Simulation summary

Compound, Case, Functional, Result
gallium nitride (GaN), "pair made of substitutional beryllium on the gallium site and substitutional boron on the gallium site, 0 charge state, S = 1/2, symmetry close to Cs", DD-PBE0 on HSE06 geometries, net spin on all the B atoms -0.01 electrons; net spin on all the Be atoms 0.01 electrons; net spin on all the Ga atoms 0.00 electrons; net spin on all the N atoms 1.01 electrons
h-boron nitride, "pair made of substitutional carbon on the nitrogen site and a boron-on-nitrogen antisite, charge state 0, total spin S = 1/2, near-C1 symmetry, experimental lattice constants", DD-PBE0 on HSE06 geometries, net spin on all the B atoms 0.79 electrons; net spin on all the C atoms 0.07 electrons; net spin on all the N atoms 0.13 electrons